We ran DFT (PBEsol) on MnFeZnAl (Pmmm, #47) and found that its density of states within about 0.4 eV of the Fermi energy is 0.642 states/eV per atom, its spin polarisation in the vicinity of the Fermi level is -38.69 %, its polycrystalline shear modulus in the Voigt-Reuss-Hill approximation is 63.11 GPa, its aggregate Young's modulus Y (VRH) is 165.7 GPa, its highest spin moment of any atom is 2.576 μ_B and its Fe2ZnAl–Mn2ZnAl mixing energy (P4/mmm endmembers as reference) is -11.15 meV/atom.
We ran PET-MAD-S 1.6 (machine-learned potential) on a neutral niobium vacancy defect (Vac_{Nb}) in NbWIr2 (Pmmm, #47) (pure-element reservoirs, 32-atom supercell) and found that its formation energy E_f is 3.03 eV.
When Mg4HfZrTi2O12 (R3, #146) is calculated with DFT (PBEsol), the effective mass of electrons is 4.12 mₑ.
When MoSeTe (Imm2) is calculated with r2SCAN+rVV10, the computed energy band gap is 0.86 eV.